crystal & space group & theory & remark & result \\
\hline
TiBe & Pm-3m & HSE06 + SOC & - & intrinsic conductivity normalised by the relaxation time τ at room temperature 140 ×10¹⁸ per Ω m s; intrinsic conductivity normalised by the relaxation time τ at 600 K 140 ×10¹⁸ per Ω m s; intrinsic conductivity normalised by the relaxation time τ at 900 K 150 ×10¹⁸ per Ω m s \\
AsSeS & P21 & r2SCAN + SOC & The undoped crystal's own electrons and holes change the coefficient by 10 μV/K or more up to 10¹⁸ per cm³ at 900 K, and the second set's often at heavier doping and lower temperature too. Those values hang on the gap, and on giving electrons and holes the same relaxation time. r2SCAN usually makes a gap too narrow. HSE06 gives these bands a gap of 1.90 eV & intrinsic conductivity normalised by the relaxation time τ at 900 K 0.0027 ×10¹⁸ per Ω m s \\